First-principles data

aqueous equilibrium [TeO(OH)5]⁻ + C6H8O7 ⇌ [Te(C6H5O7)(OH)4]⁻ + 2 H2O, ligand, in any protonation state: citrate by ωB97M-V/SMD//B3LYP-D4 with 12 explicit outer waters (remark: not checked against measurements, and ωB97M-V/SMD's mean absolute error on binding constants is 1.8 log units) → logarithm of the equilibrium constant (log_10 K) at 25 °C 1.4, Δ_rG° at 25 °C -8.2 kJ mol⁻¹
the gas-phase dissociation NBr2 → NBr + Br by r2SCAN-D4//ωB97X-D3(BJ) (remark: not checked against measurements) → dissociation energy at 0 K 1.64 eV